Simulation summary

When LaWN₃ (lanthanum tungsten nitride) [Cmcm, no. 63] is calculated with r²SCAN, the D_calc is 7.16 g cm⁻³, the ΔE vs. competing phases is 33 meV per atom and the E_coh per atom is 6.44 eV/atom.

When Cu₃Mg₂O₆ [P1, no. 1] is calculated with r²SCAN, the D_calc is 4.71 g cm⁻³, the ΔE vs. competing phases is 43 meV per atom and the E_coh per atom is 4.39 eV/atom.